When arsenic at an interstitial site in 2H-tungsten(IV) selenide [P63/mmc, No. 194] is calculated with DD-RSH-CAM (remark: a lower state may be missing; may be too deep; this method missed its lab check), the (0/1−) acceptor level above the valence band is 0.52 eV and the (0/1−) acceptor level below the conduction band is 0.99 eV.
When arsenic at an interstitial site in cubic yttrium sesquioxide is calculated with DD-RSH-CAM (remark: a lower state may be missing; an unsure finite-size correction; the host's gap may be too wide; this method missed its lab check), the (5+/3+) transition level above the valence band is 2.34 eV and the (5+/3+) transition level below the conduction band is 4.75 eV.